Calculated properties

Q: What does r²SCAN give for the boron-lithium pair (B_Si–Li_i) in diamond cubic silicon (charge 0, C3v symmetry, atom: the defect's B, with 4 Si and 1 Li as neighbours)?
A: The maximum eigenvalue of the atom's 3×3 on-site Hessian block (all other atoms frozen) is 14.7 eV/Å², the second-largest eigenvalue of the single-atom Hessian (all other atoms frozen) is 10.7 eV/Å² and the on-site force constant along the softest direction (all other atoms fixed) is 10.7 eV/Å².

Q: What does r²SCAN give for the chlorine-phosphorus pair (Cl_C–P_C) in 4H-silicon carbide (4H polytype, charge -1, C1 symmetry, atom: the defect's P, with 4 Si as neighbours)?
A: The maximum eigenvalue of the atom's 3×3 on-site Hessian block (all other atoms frozen) is 31.6 eV/Å², the second-largest eigenvalue of the single-atom Hessian (all other atoms frozen) is 28.4 eV/Å² and the on-site force constant along the softest direction (all other atoms fixed) is 20.5 eV/Å².

Q: What does r²SCAN give for antisite nitrogen on the silicon sublattice (N_Si) in beta-silicon nitride (charge +1, Cs symmetry, atom: the defect's N, with 4 N as neighbours)?
A: The maximum eigenvalue of the atom's 3×3 on-site Hessian block (all other atoms frozen) is 21.9 eV/Å², the second-largest eigenvalue of the single-atom Hessian (all other atoms frozen) is 21.8 eV/Å² and the on-site force constant along the softest direction (all other atoms fixed) is 18.3 eV/Å².

Task: estimate the r²SCAN result for C on O's site next to Mg on Hf's site in monoclinic HfO2 [P21/c] (charge +1, at a 3-fold site of O, C1 symmetry, atom: the defect's C, with 2 O, 1 Mg and 2 Hf as neighbours).
Answer: maximum eigenvalue of the atom's 3×3 on-site Hessian block (all other atoms frozen) 32.0 eV/Å², second-largest eigenvalue of the single-atom Hessian (all other atoms frozen) 16.8 eV/Å² and on-site force constant along the softest direction (all other atoms fixed) 14.2 eV/Å²

Task: estimate the r²SCAN result for Ga on Al's site next to interstitial H in α-Al2O3 [R-3c] (charge +1, C1 symmetry, atom: the defect's H, with 1 O as neighbours).
Answer: maximum eigenvalue of the atom's 3×3 on-site Hessian block (all other atoms frozen) 35.6 eV/Å², second-largest eigenvalue of the single-atom Hessian (all other atoms frozen) 5.72 eV/Å², on-site force constant along the softest direction (all other atoms fixed) 2.40 eV/Å² and harmonic zero-point energy difference (H minus D) 91 meV

Q: What does r²SCAN give for the tin-hydrogen pair (Sn_Ge–H_i) in zincblende SiGe (an ordered alloy, charge -1, C3v symmetry, atom: the defect's H, with 1 Si as neighbours) (remark: the cell may be too small)?
A: The maximum eigenvalue of the atom's 3×3 on-site Hessian block (all other atoms frozen) is 7.83 eV/Å², the second-largest eigenvalue of the single-atom Hessian (all other atoms frozen) is 2.31 eV/Å², the on-site force constant along the softest direction (all other atoms fixed) is 2.28 eV/Å² and the harmonic zero-point energy difference (H minus D) is 54 meV.

Task: estimate the r²SCAN result for the fluorine-vacancy pair (F_O–V_Si) in α-quartz silica [P3_221] (charge -1, C1 symmetry, atom: the defect's F, with 1 Si as neighbours).
Answer: maximum eigenvalue of the atom's 3×3 on-site Hessian block (all other atoms frozen) 39.0 eV/Å², second-largest eigenvalue of the single-atom Hessian (all other atoms frozen) 3.39 eV/Å² and on-site force constant along the softest direction (all other atoms fixed) 3.22 eV/Å²

Q: What does r²SCAN give for the lanthanum-hydrogen pair (La_Zr–H_i) in m-zirconium dioxide (charge 0, C1 symmetry, atom: the defect's H, with 1 O and 2 Zr as neighbours) (remark: the structure may be metastable in r2SCAN)?
A: The maximum eigenvalue of the atom's 3×3 on-site Hessian block (all other atoms frozen) is 40.2 eV/Å², the second-largest eigenvalue of the single-atom Hessian (all other atoms frozen) is 4.33 eV/Å², the on-site force constant along the softest direction (all other atoms fixed) is 1.27 eV/Å² and the harmonic zero-point energy difference (H minus D) is 88 meV.

Q: What does r²SCAN give for the strontium-hydrogen pair (Sr_Hf–H_i) in HZO [Pc] (polar orthorhombic phase, Hf and Zr in alternate (001) planes, charge -1, C1 symmetry, atom: the defect's H, with 1 O, 1 Zr and 1 Hf as neighbours)?
A: The maximum eigenvalue of the atom's 3×3 on-site Hessian block (all other atoms frozen) is 45.7 eV/Å², the second-largest eigenvalue of the single-atom Hessian (all other atoms frozen) is 3.25 eV/Å², the on-site force constant along the softest direction (all other atoms fixed) is 1.49 eV/Å² and the harmonic zero-point energy difference (H minus D) is 90 meV.

Q: What does r²SCAN give for the nitrogen-hydrogen pair (N_O–H_i) in IGZO [P2/m] (Ga and Zn ordered in rows, charge 0, Cs symmetry, atom: the defect's H, with 1 N as neighbours)?
A: The maximum eigenvalue of the atom's 3×3 on-site Hessian block (all other atoms frozen) is 43.2 eV/Å², the second-largest eigenvalue of the single-atom Hessian (all other atoms frozen) is 3.44 eV/Å², the on-site force constant along the softest direction (all other atoms fixed) is 3.10 eV/Å² and the harmonic zero-point energy difference (H minus D) is 94 meV.